compound; functional; average DOS within approximately ±0.2 eV of the Fermi level [states/eV per atom]; Fermi-surface average of vF [10⁵ m/s]
titanium(III) nitride; TPSS; 0.417; 7.152